Calculations on NaLiO2 in Cmcm with RPA@r2SCAN (remark: doubtful: it includes the strain energy of another functional's geometry) yield an energy relative to the composition-weighted average of LiO and NaO in their P63/mmc forms of 99.70 meV per atom.